Simulation summary

r2SCAN+rVV10 gives the removal of one surface atom as GeI(g) on initially clean Ge(100)-p(2×2) with buckled dimers after adsorption of 1.6 I atoms per nm² (1.28 nm² cell) (remark: not checked against measurements; an upper bound) a ΔE_rem (minimum over sites found, any ligands supplied by the surface) of 4.27 eV.